Simulation summary

| Formula | Space group | Functional | Energy relative to the P3221 phase [meV per atom] |
|---|---|---|---|
| O2Si | I41/amd | MACE-MPA-0 (machine-learned potential) | 256.6 |